First-principles data

Compound, Theory, Remark, Result
dissociation of adsorbed CCH2CHC into adsorbed CCHCHC and H on Ru(0001), harmonic transition-state theory on optB88-vdW//rev-vdW-DF2, the same calculation in rev-vdW-DF2 missed its lab check on barriers, "log10 of the forward rate constant in s⁻¹ at 200 °C 9.3; log10 of the forward rate constant in s⁻¹ at 300 °C 10.0; log10 of the forward rate constant in s⁻¹ at 400 °C 10.4; log10 of the reverse rate constant in s⁻¹ at 300 °C, per site at unit coverages 5.9"
reaction SiH3CH3* → CH3* + SiH3* on Si-terminated PtSi(011) (axes b < a < c), harmonic transition-state theory on rev-vdW-DF2, this method missed its lab check on barriers, "log10 of the forward rate constant in s⁻¹ at 200 °C -1.2; log10 of the forward rate constant in s⁻¹ at 300 °C 0.9; log10 of the forward rate constant in s⁻¹ at 400 °C 2.5; log10 of the reverse rate constant in s⁻¹ at 300 °C, per site at unit coverages -10.6; log10 of the reactive sticking coefficient at 300 °C -11.4"